DFT results

Within r2SCAN+rVV10 on rev-vdW-DF2 geometries, an ordered monolayer of the carboxylic acid C9H18O2 (R-COOH → RCOO* + ½ H2, R = octyl) on clean copper (110) surface (5.58 molecules per nm², 1 per cell) (remark: not checked against measurements; a thicker slab binds a little more weakly) is found to have a grafting energy per molecule from the vapour onto the ungrafted surface (favourable when negative) of -2.00 eV.